compound	system	method	remark	O 1s XPS binding energy shift (initial-state approximation) referenced to the mean of all O sites in the defect-free film [eV]	change in the atom's initial-state O 1s binding energy on introducing the defect [eV]
amorphous InGaZnO<sub>4</sub> cooled from the melt at 270 K/ps	O atom (bonded to 3 In and 1 Ga; 2.92 Å from the defect) at an O vacancy holding two H (charge 0; as two H on metals; the missing O was bonded to 2 In, 1 Ga and 1 Zn; nearest metals Ga at 1.8 Å, In at 2.2 Å, In at 2.3 Å, Zn at 2.3 Å and In at 3.6 Å)	r²SCAN	not checked against measurements; a learned potential made the glass; with the core hole its sign may differ	0.01	0.05